Task: estimate the r2SCAN+U result for BaFe3(PO4)3 (space group Imma).
Answer: hole mass (along a) 24 m_e

Q: What does r2SCAN+U+rVV10 give for CrSbBr6 (space group C2)?
A: The hole mass (at 14° from the normal to the bc plane) is 1.5 m_e, the hole mass (along b) is 3.7 m_e and the hole mass (at 14° from c) is 5.7 m_e.

Q: What does r²SCAN give for ordered Ba0.2Sr0.8H2 (space group R-3m)?
A: The hole mass (in the ab plane) is 0.42 m_e and the hole mass (along c) is 0.44 m_e.

Task: estimate the r²SCAN result for K3IrO5 (space group P3121).
Answer: hole mass (in the ab plane) 13 m_e

Task: estimate the r2SCAN+rVV10 result for Ba2BiInS5 (space group Cmc21).
Answer: hole mass (along a) 0.72 m_e, hole mass (along c) 0.90 m_e and hole mass (along b) 2.3 m_e

Task: estimate the r²SCAN result for AgF6KNa (space group C2).
Answer: hole mass (along [10−1]) 20 m_e

Q: What does r2SCAN+rVV10 give for CrGeRbSe3 (space group P21/m)?
A: The hole mass (along b) is 0.26 m_e, the hole mass (at 20° from the normal to the ab plane) is 1.8 m_e and the hole mass (at 20° from a) is 11 m_e.

Q: What does r2SCAN+rVV10 give for Pb2SnS2Cl2 (space group C2/m)?
A: The hole mass (at 7° from the normal to the bc plane) is 0.39 m_e, the hole mass (along b) is 2.4 m_e and the hole mass (at 7° from c) is 2.5 m_e.

Q: What does r²SCAN give for double perovskite DyO6RuSr2?
A: The hole mass (along b) is 2.2 m_e and the hole mass (along a) is 2.6 m_e.

Q: What does r²SCAN give for Ag2F6K2Pb (space group C2/m)?
A: The hole mass (at 11° from the normal to the ab plane) is 1.3 m_e, the hole mass (at 11° from a) is 6.0 m_e and the hole mass (along b) is 8.8 m_e.

Task: estimate the r²SCAN result for Ce2Cs2O5 (space group C2/m).
Answer: hole mass (at 8° from a) 2.0 m_e, hole mass (along b) 6.1 m_e and hole mass (at 8° from the normal to the ab plane) 7.5 m_e

Task: estimate the r²SCAN result for KCmO2 (space group R-3m).
Answer: hole mass (in the ab plane) 8.1 m_e and hole mass (along c) 12 m_e

Task: estimate the r²SCAN result for KMo2O8Tl3 (space group P-3m1).
Answer: hole mass (in the ab plane) 1.4 m_e and hole mass (along c) 0.66 m_e

Task: estimate the r2SCAN+rVV10 result for Cu2Te4W (space group P-42m).
Answer: hole mass (in the ab plane) 0.42 m_e and hole mass (along c) 4.8 m_e

Q: What does r2SCAN+rVV10 give for RbCuPS4 (space group I4/mcm)?
A: The hole mass (in the ab plane) is 3.8 m_e and the hole mass (along c) is 1.9 m_e.

Q: What does r²SCAN give for F4Pa (space group P-421c)?
A: The hole mass (in the ab plane) is 6.3 m_e and the hole mass (along c) is 3.4 m_e.

Task: estimate the r2SCAN+rVV10 result for GeSe3Si (space group C2/m).
Answer: hole mass (along b) 0.33 m_e, hole mass (at 5° from the normal to the bc plane) 3.9 m_e and hole mass (at 5° from c) 13 m_e

Q: What does r2SCAN+U give for O6Se2V (space group P21/c)?
A: The hole mass (at 19° from c) is 1.7 m_e, the hole mass (at 19° from the normal to the bc plane) is 5.0 m_e and the hole mass (along b) is 5.5 m_e.

Q: What does r2SCAN+rVV10 give for FNbO3Tl2 (space group I4mm)?
A: The hole mass (in the ab plane) is 0.80 m_e and the hole mass (along c) is 2.1 m_e.

Task: estimate the r2SCAN+rVV10 result for AuCdRbS2 (space group P2/c).
Answer: hole mass (at 5° from the normal to the bc plane) 0.68 m_e, hole mass (along b) 0.84 m_e and hole mass (at 5° from c) 2.1 m_e

Q: What does r2SCAN+U+rVV10 give for F5W (space group C2/c)?
A: The hole mass (at 2° from [101]) is 3.7 m_e, the hole mass (at 17° from [10−1]) is 12 m_e and the hole mass (along b) is 45 m_e.

Task: estimate the r2SCAN+U result for Mg3Ni3PdO8 (space group R-3m).
Answer: hole mass (in the ab plane) 1.5 m_e

Q: What does r2SCAN+rVV10 give for P2N7H12Cl (space group P-1)?
A: The hole mass (at 16° from [110]) is 2.1 m_e, the hole mass (at 21° from [1−10]) is 7.8 m_e and the hole mass (at 5° from [011]) is 11 m_e.

Task: estimate the r2SCAN+rVV10 result for NiPRbS4 (space group I4/mcm).
Answer: hole mass (in the ab plane) 15 m_e and hole mass (along c) 1.9 m_e